DFT results

We ran r²SCAN on an added hydrogen atom in amorphous Ti$_{42}$C$_{17}$N$_{41}$ (in one cell, at the highest saddle of the easiest endless path, with nearby atoms C 1.11, Ti 1.81, C 1.85 Å away, without zero-point energy) (remark: not checked against measurements; for H in metallic glasses such barriers are mostly above the measured ones; a learned potential made the glass) and found that its E$_{a}$,perm (per atom, vs. H$_{2}$ gas) is 1.04 eV and its energy barrier to diffusion E$_{diff}$ is 1.69 eV. When hexagonal SiC (#186) (6H structure, (0001)[1$\bar{1}$00] shear strain applied, other strain components free to relax) is calculated with GGA-PBEsol (remark: not checked against measurements), the engineering shear strain γ at the ideal shear strength is 24.5 %. When a surface Al atom (bonded to 6 Ru and 2 Al, and to C and Pt of the adsorbate; 0.2 Å above the adsorbate-free surface's top heavy atom) beside intact adsorbed Pt(MeCp)Me3 on pristine RuAl (110) facet (adsorption density 1.00 nm⁻²) is calculated with RPBE ΔSCF on r²SCAN+rVV10 geometries (remark: its lab check passed, but had no case like this; partly dissociated, with a bond stretched by over 18%; at best metastable, as a reacted form is lower), the Al 2p3/2 relative binding energy (substrate line set to zero) is 0.83 eV. We ran HSE06//r²SCAN+rVV10 on the reaction HCl(g) → HCl(surface, split or whole) on restructured, hydroxylated tetragonal-phase SrTiO$_{3}$(001) slab, SrO-terminated, with OH bridging pairs of Sr and lattice OH, with 1.7 HCl per square nanometre adsorbed (surface area of 1.21 nm² per cell) (remark: not checked against measurements; a rebuilt layer, which a real surface needn't reach) and found that its avg. reaction energy, zero to current coverage is -1.85 eV and its ΔE$_{r}$ averaged over the coverage interval starting at 0.8 nm⁻² and ending at this coverage is -1.82 eV. When a Cu atom (in C5H7CuO2; bonded to 2 O, and to 2 Si of the surface) of the adsorbed product of the step Si-H* + Cu(acac)2 → Si-Cu(acac)* + Hacac on H-terminated Si(100)-(2×1) (one H per dimer atom) (adsorption density 0.85 nm⁻²) is calculated with HSE06 ΔSCF on r²SCAN+rVV10 geometries (remark: its lab check passed, but had no case like this; its calibration, in a metal, may not carry over; the product may have lower forms; less sure for a transition metal in a compound), the E$_{B}$(Cu 2p3/2) (adsorbate-free surface E$_{vac}$ = 0, calibrated to one experimental line) is 937.40 eV. When Bi on Mo's site in free-standing monolayer 2H-MoSe2 is calculated with r²SCAN+rVV10 + SOC (remark: such values missed their lab check), the ε(+/0) − E$_{v}$ is -0.01 eV, the E$_{c}$ − ε(+/0) is 1.47 eV, the vacuum-referenced (+1/0) charge transition level is -5.49 eV, the ε(0/-) − E$_{v}$ is 0.77 eV, the E$_{c}$ − ε(0/-) is 0.69 eV and the vacuum-referenced (0/-1) charge transition level is -4.71 eV. When the decomposition of Si$_{3}$H$_{8}$* to SiH$_{3}$SiHSiH$_{3}$* + H* over silicon-terminated NiSi$_{2}$(111) with preadsorbed nickel (15.6 atoms/nm²) (in-plane cell area 1.15 nm²) is calculated with optB88-vdW//rev-vdW-DF2 (remark: the same calculation in rev-vdW-DF2 missed its lab check on clean surfaces' barriers; the surface itself rearranges; an adsorbate has partly split; an adsorbed state may be short-lived; the barrier may be far too high, as the path may not begin at the reactant's lowest pose; the top lies below the separated reactants or products), the reverse activation barrier from the separately adsorbed products is -0.24 eV. When the reaction Cu(Me-amd)* + H* → Cu* + HMe-amd* on Al/Cu-terminated θ-CuAl2(101) (HMe-amd: N,N'-dimethylacetamidine, Me-amd: N,N'-dimethylacetamidinate) is calculated with r²SCAN+rVV10//rev-vdW-DF2 (remark: the same calculation in rev-vdW-DF2 missed its lab check), the E$_{a}$ relative to separately adsorbed reactants is 1.47 eV. We ran r²SCAN+rVV10 on the band of the antisymmetric Ru-O stretch of O bonded to four Ru (the lower in wavenumber of 2 such; one mode per cell) at the reacting site after the step RuCp2 → Ru(C5H5)* + C5H5* on Ru(0001) with 0.25 ML of O in hcp hollows, (2×2) (in-plane cell area of 1.0 nm²) (remark: not checked against measurements; the product may have lower forms) and found that its infrared intensity per cell for polarization perpendicular to the surface is 0.0 km/mol. When an Al atom (in CH3Al; bonded to C, and to 3 F of the surface) of reacted AlHMe2 (split into CH3Al (on F) and CH4 (with no bond to the surface)) on fluorinated monoclinic HfO2(-111), with 18.3 F per nm² (coverage 0.76 per nm²) is calculated with HSE06 ΔSCF on r²SCAN+rVV10 geometries (remark: its lab check passed, but had no case like this; the surface is metastable, as it has a lower form; its calibration, in a metal, may not carry over; other products may be lower), the E$_{B}$(Al 2p3/2) (adsorbate-free surface E$_{vac}$ = 0, calibrated to one experimental line) is 82.53 eV. We ran r²SCAN+rVV10 on the band of the rock of NH2 bonded to Si (the 3rd highest in wavenumber of 3 such; one mode per cell) at the reacting site after the step N-H* + Hf(NEtMe)4 → N-Hf(NEtMe)3* + HNEtMe on (0001) surface of β-Si$_{3}$N$_{4}$ bearing 6.0 NH$_{2}$ and 6.0 NH per square nanometer (in-plane cell area of 1.5 nm²) (remark: the product may have lower forms) and found that its contribution of the assigned motion to the band is 67 %. We ran B2GP-PLYP-D3(BJ)//ωB97X-D3(BJ) on the gas-phase ion-pair formation e⁻ + MgCp(vinyl) → MgCp⁺ + C2H3⁻ + e⁻ (remark: not checked against measurements) and found that its thermodynamic threshold (T = 0 K) is 9.05 eV. When a complex of a F-for-O substitution and an O vacancy in hafnon (HfSiO$_{4}$) (charge 0, spin 1/2, about Cs symmetry, nucleus: Si with 2 O at 1.69 Å, with the most spin) is calculated with DD-PBE0 on HSE06 geometries (remark: this charge is never the stable one), the site spin magnetisation (Voronoi-cell integration) is 0.414 electrons. When O-vacancy defect near the interface of an amorphous Y$_{2}$O$_{3}$ film on amorphous SiO$_{2}$ (within a-Y$_{2}$O$_{3}$, 1.3 Å beyond interface 1, first shell of 4 Y) is calculated with HSE (remark: one site in one model; not converged with the cell's size; a lower structure may be missing; this method missed its lab check), the ε(+2/+1) − E$_{VBM}$, a-Y$_{2}$O$_{3}$ is 3.73 eV, the depth of the (+2/+1) defect level below the conduction band edge of amorphous Y$_{2}$O$_{3}$ is 1.43 eV, the ε(+2/+1) − E$_{VBM}$, a-SiO$_{2}$ is 5.19 eV and the depth of the (+2/+1) defect level below the conduction band edge of amorphous SiO$_{2}$ is 2.28 eV. When a surface Ga atom (bonded to 3 N, and to Cl of the adsorbate; 1.6 Å below the adsorbate-free surface's top heavy atom) beside reacted SiMe3Cl (split into C3H9FSi (with F from the slab, with no bond to the surface) and Cl (on Ga)) on GaN(10-10), with one F on each top Ga and one H on each top N (adsorption density 1.01 nm⁻²) is calculated with r²SCAN ΔSCF on r²SCAN+rVV10 geometries (remark: its lab check passed, but had no case like this; other products may be lower), the Ga 2p3/2 relative binding energy (substrate line set to zero) is 0.34 eV, the initial-state part of BE(Ga 2p3/2) − BE(substrate Ga 2p3/2) is 0.06 eV and the Ga 2p3/2 final-state shift vs. the substrate line is 0.28 eV. When the reaction HCOOH* → CHOH* + O* on Rh(111) precovered with 1.3 (Cp) per nm² (1.57 nm² cell) is calculated with rev-vdW-DF2 (remark: this method missed its lab check on clean surfaces' barriers), the reaction barrier measured from the adsorbed reactant is 0.93 eV and the reverse activation barrier from the separately adsorbed products is 0.79 eV. When CH adsorbed on Ir(111) precovered with 5.8 N per nm² (1.03 nm² cell) is calculated with rev-vdW-DF2, the net charge of the adsorbed species by Bader analysis is -0.23 e, the adsorbate-induced work function change is -0.23 eV and the highest harmonic vibrational frequency of the adsorbate is 3036 cm-1. We ran LDA on r²SCAN+rVV10 geometries on a free-standing (110) film of 8 cation layers cut from monoclinic (P21/c) Hf0.5Zr0.5O2 (Hf and Zr in alternate planes, with 1 HCl taken up on each face per 38 Å² cell) (remark: not checked against measurements; sensitive to the arrangement of H) and found that its unsigned vacuum potential jump ΔV$_{vac}$ between opposite faces is 0.12 eV. We ran r²SCAN on polar orthorhombic (Pca21) Hf0.5Zr0.5O2 with Ba on 3.12% of the cation sites and compensating vacancies on 1.56% of the O sites ((111) film at +1% biaxial strain, one quasi-random Zr16Hf15BaO63 cell, uniform polarization reversal with oxygen crossing the cation planes, through Pbcm) (remark: not checked against measurements) and found that its ΔE$_{sw}$ (switching barrier) is 159.5 meV per formula unit, its E$_{reversed}$ − E$_{initial}$ (dopants fixed in place) is 2.1 meV per formula unit and its half the switched polarization along c is 67.2 μC/cm2. We ran GGA-PBEsol on the band of the antisymmetric Si-O stretch of OH bonded to Si (mixed with the Si-O stretch of O bonded to Hf and Si; 2 modes per cell) at the reacting site before the step O-H* + (O)2Hf(NEtMe)2* → (O)3Hf(NEtMe)* + HNEtMe (earlier: Hf(NEtMe)4 binds at O-H and loses NEtMe as HNEtMe, then the grafted group loses NEtMe as HNEtMe to another O-H) on amorphous SiO$_{2}$ with 4.1 OH/nm² (in-plane cell area of 1.5 nm²) (remark: such values missed their lab check in r2SCAN+rVV10; one small patch, and a learned potential made the glass) and found that its intensity-weighted mean harmonic frequency is 1012 cm-1. We ran RPBE on rescaled r²SCAN geometries on one Cl atom captured by the Al monovacancy in hexagonal vanadium aluminum carbide V$_{2}$AlC (#194) (chlorine absorbed from gaseous Cl$_{2}$ at a site bordered by 3 V, counting the cost of creating the vacancy by moving one Al to its elemental phase) (remark: not checked against measurements) and found that its E$_{sol}$ (no ZPE) is 2.49 eV and its solution energy including r2SCAN zero-point energy is 2.53 eV. We ran DD-PBE0 on HSE06 geometries on F on O's site next to F on O's site in alpha-quartz GeO2 (P3121) (charge -1, spin 1/2, about C1 symmetry, nucleus: O with 2 Ge at 1.72 to 1.81 Å, 3.96 Å from the atom with the most spin) (remark: this charge is never the stable one) and found that its ¹⁷O isotropic hyperfine coupling constant is -99.6 MHz, its axial component of the ¹⁷O hyperfine tensor, (A∥ − A$_{iso}$)/2 is -8.64 MHz, its ¹⁷O nuclear quadrupole coupling e²Qq/h is -7.66 MHz and its site spin magnetisation (Voronoi-cell integration) is 0.060 electrons. When an O atom (bonded to H and C; donating an H bond to O) of intact adsorbed hexafluoroacetylacetone (enol) on non-crystalline Si$_{2}$N$_{2}$O with 1.7 NH$_{2}$, 3.4 OH and 3.4 NH terminations per nm² (adsorption density 0.85 nm⁻²) is calculated with r²SCAN+rVV10 (remark: one small patch, and a learned potential made the glass; the surface is metastable, as it has a lower form; at best metastable, as a reacted form is lower), the O-H bond distance is 0.98 Å, the O-C bond distance is 1.38 Å, the H···A contact length of the donated hydrogen bond (A = O) is 1.75 Å and the height h above the top non-H atom of the adsorbate-free slab is -0.2 Å. We ran PBEsol on rescaled r²SCAN geometries on one C atom captured by the Al monovacancy in tetragonal titanium aluminum nitride TiAlN$_{2}$ (#141) (C with 1 NN N, host N off-site, incl. E$_{f}$(V_Al), relative to diamond and pure Al) (remark: not checked against measurements; a site further from the vacancy may bind it more) and found that its E$_{sol}$ (no ZPE) is 6.27 eV. We ran HSE on C on O's site next to Cl on O's site in monoclinic ZrO2 (P21/c) (charge 0, spin 1/2, on the O site with 4 Zr at a mean 2.21 Å and the O site with 3 Zr at a mean 2.09 Å, about C1 symmetry, nucleus: Zr with 6 O at 2.09 to 2.23 Å, 1 C at 2.27 Å and 1 Cl at 3.24 Å, 2.27 Å from the atom with the most spin) (remark: this charge is never the stable one; the isotropic part is numerically unsure by about 3 MHz; the isotropic part lacks core polarization) and found that its ⁹¹Zr Fermi contact term A$_{iso}$ is 7.82 MHz. We ran r²SCAN+rVV10 on a shorted capacitor of wurtzite Al0.67Sc0.33N (0001) between W(110) electrodes (8 cation planes thick, ordered alloy with zigzag chains of the rarer cation, bcc W strained to fit the film, abrupt single-domain model, with 1/3 N added for each outermost cation at its top interface, at the top electrode) (remark: this method missed its lab check; includes any change in the interface's bonding) and found that its n-type SBH difference between polarization states (away from minus toward the electrode) is -0.37 eV and its effective interfacial screening length is -0.015 Å. When an In atom (bonded to 6 O; to 5 O without the defect; 3.88 Å from the defect) at an O vacancy (charge 0; the missing O was bonded to 4 In; nearest metals In at 2.0 Å, In at 2.1 Å, In at 2.2 Å, In at 2.6 Å and Ga at 3.5 Å) in amorphous 3:1:2 indium-gallium-zinc oxide is calculated with r²SCAN (remark: not checked against measurements; a learned potential made the glass; includes a lasting rearrangement of the glass; with the core hole its sign may differ), the In 1s binding energy shift in the initial-state approximation, relative to the In mean in the pristine film is 0.17 eV and the ΔE$_{B}$(In 1s, initial state) with respect to the same site in the defect-free cell is 0.18 eV. When the elementary reaction Al(CH$_{3}$)$_{2}$(ads) + ZrBr$_{4}$(ads) → Al(CH$_{3}$)$_{2}$Br(ads) + ZrBr$_{3}$(ads) on the Al-terminated (110) surface of ZrAl$_{3}$ (D0_23) is calculated with harmonic transition-state theory on optB88-vdW//rev-vdW-DF2 (remark: the same calculation in rev-vdW-DF2 missed its lab check on barriers), the log10 k$_{fwd}$ (s⁻¹ per site, unit coverages) at 200 °C is 5.9, the log10 k$_{fwd}$ (s⁻¹ per site, unit coverages) at 300 °C is 7.0, the log10 k$_{fwd}$ (s⁻¹ per site, unit coverages) at 400 °C is 7.8 and the log10 k$_{b}$ (s⁻¹ per site, unit coverages) at 300 °C is 9.7. We ran r²SCAN+rVV10 on Mg+Si co-substituted rocksalt Al$_{0.75}$Sc$_{0.25}$N (cation-site fractions: 2.08% Mg, 2.08% Si) (fully relaxed, single Al$_{34}$Sc$_{12}$SiMgN$_{48}$ SQS) (remark: this method missed its lab check) and found that its total energy relative to the wurtzite structure is 162.6 meV per formula unit. When the reaction TiBr$_{4}$* + SiI$_{3}$* → TiBr$_{3}$* + SiBrI$_{3}$* on C49-TiSi$_{2}$(021) with Si termination (axis convention a < c < b) is calculated with harmonic transition-state theory on RPBE//rev-vdW-DF2 (remark: an adsorbed state has a lower form, perhaps behind a barrier; the surface itself rearranges; an adsorbate has partly split; close to its periodic image, so may depend on the cell's size; only an estimate, as no saddle converged; further bonds break past the saddle), the log10 k$_{fwd}$ (s⁻¹ per site, unit coverages) at 200 °C is -5.8, the log10 k$_{fwd}$ (s⁻¹ per site, unit coverages) at 300 °C is -2.7 and the log10 k$_{fwd}$ (s⁻¹ per site, unit coverages) at 400 °C is -0.5. When the reaction Sn(OCH3)3* + F* + Si(CH3)3(OCH3)(g) → Sn(OCH3)4* + SiF(CH3)3(g) at a top Sn atom (originally bonded to 5 O and 1 F) on fluorinated rutile SnO$_{2}$(110) surface with F coverage of 9.3 nm⁻² (surface area of 1.29 nm² per cell) is calculated with HSE06-D3(BJ)//r²SCAN+rVV10 (remark: not checked against measurements; a state may be metastable; sensitive to the slab's thickness), the ligand uptake energy (negative = exothermic) is -0.39 eV. When interstitial C near the interface of SiO2 on 4H-SiC(11-20) (0.7 Å into the amorphous SiO2 from interface 2, bonded to 1 C + 1 O at charge +2, bonded to 1 O + 2 Si at charge -2) is calculated with r²SCAN (remark: one site in one model; shallow levels aren't counted; includes a wider rearrangement of the stack), the equilibrium charge state for E$_{F}$ = E$_{VBM}$ of 4H-SiC is 2 e and the most stable charge state when E$_{F}$ lies at the CBM of 4H-SiC is 0.00 e.